[transition-state theory on HSE06-D3(BJ)//r2SCAN+rVV10] otherwise H-terminated Si(110), reaction I* + H* → HI(g) (recombinative desorption) at two bonded surface atoms (Si-I and Si-H), surface cell area 1.25 nm² (remark: r2SCAN+rVV10 missed its lab check on barriers; the products lie above the transition state): log10 k (k in s⁻¹) at 400 °C = -7.4, log10 k (k in s⁻¹) at 600 °C = -2.3, log10 k (k in s⁻¹) at 800 °C = 0.8, log10 k (k in s⁻¹) at 1000 °C = 3.0
[transition-state theory on RPBE//r2SCAN+rVV10] α-cristobalite SiO2(101) with 4.9 single silanols per nm², etch step (*O)3SiCl + HF(g) + H2O(g) → (*O)3SiF + HCl(g) + H2O(g) (HF replacing Cl, with H2O as the proton's relay), 1.63 nm² cell (remark: r2SCAN+rVV10 missed its lab check on barriers): base-10 logarithm of the first-order rate constant in s⁻¹ for reaction of the adsorbed reactant at 25 °C = -13.3, base-10 logarithm of the first-order rate constant in s⁻¹ for reaction of the adsorbed reactant at 250 °C = -2.8, base-10 logarithm of the first-order rate constant in s⁻¹ for reaction of the adsorbed reactant at 600 °C = 2.7
[transition-state theory on HSE06-D3(BJ)//r2SCAN+rVV10] stepped Si(001)-(2×1) with rebonded SB steps, H-terminated except at the reaction site, reaction Br* + H* → HBr(g) (recombinative desorption) at the two atoms of the upper terrace's last dimer (Ge-Br and Ge-H), surface cell area 4.73 nm² (remark: r2SCAN+rVV10 missed its lab check on barriers; a lower path may exist; the products lie above the transition state; the saddle may be that of another motion): log10 k (k in s⁻¹) at 400 °C = -0.7, log10 k (k in s⁻¹) at 600 °C = 2.8, log10 k (k in s⁻¹) at 800 °C = 5.0, log10 k (k in s⁻¹) at 1000 °C = 6.5